crystal	case	theory	remark	log K for binding at 25 °C
the aqueous equilibrium [Cu(H2O)4]⁺ + C7H3NO4²⁻ ⇌ [Cu(C7H3NO4)(H2O)]⁻ + 3 H2O	ligand, in any protonation state: dipicolinate	ωB97M-V/C-PCM//B3LYP-D4 with no outer waters	the same calculation in ωB97M-V/SMD missed its lab check	17.3